Simulation summary

Calculations on Hf3Ru4In (Im-3m, no. 229) with r2SCAN yield a theoretical density of 13.19 g/cc, a signed distance to the hull of all other phases (positive above) of 5 meV/atom, a cohesive energy Ec of 6.54 eV atom⁻¹ and a DOS(EF) of 0.34 per eV per atom.
Calculations on LaBiO3 (R3c, no. 161) with B3LYP yield a V/N of 20.1 Å3/atom.